According to PBEsol, PdCo4Si5 [P4/m, tetragonal] has a net spin moment of 0.10 μ_B/atom. According to r2SCAN+rVV10, Zr5Se8Te2 [P3m1, trigonal] (under biaxial strain of -1% in the (0001) plane) has a volume of 26.3 Å3/atom. At the LDA level, VCrB2 [Amm2] (+2.25% biaxial strain in the (001) plane) shows a DOS within ~0.2 eV of E_F of 0.601 states/eV per atom and a Fermi-surface average of v_F of 3.330 10⁵ m/s. According to HSE06, Pb5AuSc [P4/mmm, tetragonal] has a volume of 28.2 Å3/atom.